m-hafnium oxide, Cu interstitial next to substitutional Sr on the Hf site, charge -1, atom: O with 2 Hf at 2.00 to 2.11 Å, 1 Cu at 2.05 Å and 1 Sr at 2.35 Å, 2.1 Å from the defect / r2SCAN ΔSCF (remark: such values missed their lab check) / O 1s core-level shift relative to the same site in the perfect crystal: -0.46 eV / O 1s XPS chemical shift vs. the mean of all oxygen sites in the defect-free crystal: -0.71 eV / O 1s initial-state CLS vs. the equivalent site in defect-free bulk: -0.34 eV / screening contribution to the O 1s binding-energy shift with respect to the corresponding site in the pristine crystal: -0.12 eV
MgAl2O4 in the amorphous state, one H2 molecule, at one cell's bottleneck, in a ring of 4 Al, 1 Mg and 5 O atoms, centred 1.55 Å from the nearest atom of the undisturbed glass, closest contact H to O 1.89 Å / r2SCAN on r2SCAN+rVV10 geometries (remark: not checked against measurements; a learned potential made the glass) / activation energy of permeability (peak of the lowest-barrier path across the glass, gas-phase reference): 1.96 eV / diffusion energy barrier ΔE_diff (top of the easiest pathway through the glass, with the lowest-energy site as zero): 1.87 eV